Computed values

With PET-OMat-S+D3(BJ) (machine-learned potential), we obtain for the As_Se defect (site 1 of 3) in Al2Se3 [Cc] (1 of 18 replaced) a substitution energy of 1.93 eV.
With HSE06 hybrid DFT, we obtain for the LuLaO3 (11-20) surface [P3m1] (d_slab = 7.5 Å) an electron affinity of 1.20 eV.
Calculations on W3O8 [Cmmm] with PET-OMat-S (machine-learned potential) yield a volume of 12.1 Å³ per atom.
With DFT (PBE), we obtain for the (010) surface of IrPtSi2 [P21/m] (3.6 Å film) a work function of 4.72 eV.
Calculations on the Cu3Au-type MnNi3 (1 1 1) surface (d_slab = 8.1 Å) with DFT (PBEsol) yield a magnetic moment of 1.30 μB per atom.
Calculations on SnSiC2 [I-42d] with DFT (PBE) yield a lattice constant a of 4.744 Å, a lattice constant c of 9.314 Å, a density of 5.412 g/cm³, a mean distance to the nearest neighbour of 1.980 Å and a shortest distance between two atoms of 1.909 Å.
Calculations on SiAl7 [P4/mmm] with DFT (PBE) (remark: doubtful) yield a density of states within about 0.4 eV of the Fermi level of 0.367 states/eV per atom.
Calculations on SnTiS2Se2 [P2/m] with MS2 yield a density of states within about 0.2 eV of the Fermi level of 0.188 states/eV per atom.
With r2SCAN meta-GGA, we obtain for the WHfO4 (1 0 0) surface [Cmmm] (d_slab = 10.1 Å) a work function of 4.78 eV.
Calculations on BiSbSeTe2 [P2/m] with PBE+D3(BJ) yield a volume of 30.8 Å³ per atom.
With PBE+D3(BJ), we obtain for a two-dimensional crystal of GaInSe2 [P3m1] (1-layer slab) an electron effective mass of 0.16 electron masses.
With DFT (PBEsol), we obtain for ScSiGeNbO8 [I-4m2] a hole mass (harmonic mean over directions) of 3.212 m_e, a shear modulus (Hill average) of 93.61 GPa, a Young's modulus (Hill average) of 245.1 GPa, an elastic constant C11 of 369.3 GPa, an elastic constant C12 of 88.13 GPa and an elastic constant C13 of 148.1 GPa.